With r2SCAN, we obtain for TaTi3N4 (R-3m) a theoretical band gap of 0.0 eV.
Calculations on Bi2PTe3IBr2 (Cm) with HSE06 yield a theoretical band gap of 1.5 eV.
With DD-r²SCANH with spin-orbit coupling, we obtain for Cu6NaKS4 (C2/m) a theoretical band gap of 1.6 eV.
Calculations on V2Nb3Al10Li5N20 (P2_1) with HSE06 yield a theoretical band gap of 2.9 eV.
With HSE06, we obtain for InNaSb4 (Pnma) a theoretical band gap of 0.7 eV.
With r2SCAN, we obtain for Ba2Ta5Nb10O32 (R3) a theoretical band gap of 0.0 eV.
With r2SCAN, we obtain for Be6CoB2 (P-62m) a theoretical band gap of 0.0 eV.
Calculations on CdMg2O3 (P-3m1) with HSE06 yield a theoretical band gap of 3.7 eV.